Simulation summary

crystal & symmetry & case & functional & ideal tensile strength σ_ideal [GPa] & strain at ultimate tensile strength (UTS) [%] \\
\hline
Ba2Pd & Fm-3m, No. 225 & along: 1 0 0 & r2SCAN+rVV10 & 10.2 & 36 \\